First-principles data

Task: estimate the ωB97X-D3(BJ) result for gaseous GeEt2Cl2⁻ (doublet, anion of: dichlorodiethylgermane).
Answer: Hirshfeld charge on the Ge atom 0.22 e, Hirshfeld charge on each ethyl ligand -0.20 e, Hirshfeld charge on each Cl atom -0.41 e, Hirshfeld spin population on the Ge atom 0.55, Hirshfeld spin population on each ethyl ligand 0.08 and Hirshfeld spin population on each Cl atom 0.15

Q: What does scalar-relativistic ωB97M-V give for the Rb–Y pair (neutral atoms, isolated) (lowest electronic state found, classical scattering, repulsive part of the potential, vs. center-of-mass energy) (remark: not checked against measurements)?
A: The momentum-transfer cross section (at 100 eV) is 5.24 Å², the momentum-transfer cross section (at 300 eV) is 3.12 Å², the momentum-transfer cross section (at 1000 eV) is 1.59 Å² and the momentum-transfer cross section (at 3000 eV) is 0.831 Å².

Q: What does unimolecular rate theory on r2SCAN-D4//PBE0-D3(BJ) give for gaseous RhF3 (10 Pa partial pressure, N2 buffer gas at 100 Pa) (remark: the same calculation in ωB97M-V missed its lab check on main-group rates; the program warned about an electronic state)?
A: The log10 of an upper bound on the total one-step unimolecular decomposition rate in s⁻¹ (100 °C) is -28.3, the log10 of an upper bound on the total one-step unimolecular decomposition rate in s⁻¹ (200 °C) is -19.8, the log10 of an upper bound on the total one-step unimolecular decomposition rate in s⁻¹ (300 °C) is -14.3 and the log10 of an upper bound on the total one-step unimolecular decomposition rate in s⁻¹ (400 °C) is -10.5.

Q: What does rev-vdW-DF2 give for the reaction SiH2OCH(CH2N(CH3)2)(CH3)* → dmap* + SiH2* on Ni/Si-terminated NiSi(010) (axes b < a < c) (dmap: 1-dimethylamino-2-propoxide)?
A: The O-Si distance in the transition state (breaking bond) is 2.11 Å, the magnitude of the transition state's imaginary frequency (rigid slab) is 121 cm-1, the net Bader charge on the adsorbate in the transition state is -0.55 e and the zero-point correction to the forward barrier is -0.02 eV.

Task: estimate the CCSD(T)//ωB97X-D3(BJ) result for FeO⁺ formation from gas-phase FeOF (e⁻ + FeOF → FeO⁺ + F + 2e⁻) (remark: not checked against measurements; some of this molecule's thresholds have a large triples correction; a ground state's spin is unsure).
Answer: thermochemical threshold energy at 0 K 13.72 eV

Q: What does harmonic transition-state theory on r2SCAN+rVV10//rev-vdW-DF2 give for OH_ads → H_ads + O_ads on Al3Ti(110), Al-terminated (remark: the same calculation in rev-vdW-DF2 missed its lab check on barriers)?
A: The log10 of the forward rate constant in s⁻¹ (200 °C) is 7.7, the log10 of the forward rate constant in s⁻¹ (300 °C) is 8.6, the log10 of the forward rate constant in s⁻¹ (400 °C) is 9.2 and the log10 of the backward rate constant in s⁻¹ (300 °C, per site at unit coverages) is 1.9.

Q: What does r²SCAN give for the coherent interface of Rh(111) with Ru(0001) (1:1 surface unit cells, twist angle 0°, in-plane strain in Ru of -0.6% and -0.6%) (remark: not checked against measurements; an idealized interface)?
A: The work of cleaving inside the Rh, leaving its interfacial layer attached is 4.34 J/m².

Q: What does r2SCAN on HSE06 geometries give for Ru on Hf's site in monoclinic HfO2 [P21/c] (charge -3, spin 1/2, about C1 symmetry, nucleus: O with 3 Hf at 2.05 to 2.15 Å, 3.11 Å from the atom with the most spin) (remark: this charge is never the stable one)?
A: The quadrupole coupling eQVzz/h of ¹⁷O is -0.62 MHz and the net spin on the atom (in its Voronoi cell) is 0.024 electrons.